crystal; space group; case; method; remark; result
Ti2N; P42/mnm; (100) surface, anti-rutile-type structure, 19.7 Å slab, with a stepped cut in a cell of 3.02 × 9.87 Å, on one of the slab's two faces, for the Ti atom 1.69 Å below the outermost atom; r²SCAN; r2SCAN probably overstates the clean faces' magnetism; "net Bader charge 1.11 e; nearest Ti–N separation 2.044 Å; magnetic moment on the atom 0.08 μB"
NbAl3; I4/mmm; (101) surface, D022 structure, 17.5 Å slab, with a stepped cut in a cell of 5.07 × 7.42 Å at 73°, for the outermost Al atom; r²SCAN; r2SCAN probably overstates the clean faces' magnetism; "net Bader charge -0.10 e; nearest-neighbour Al-Al distance 2.666 Å; magnetic moment on the atom 0.00 μB"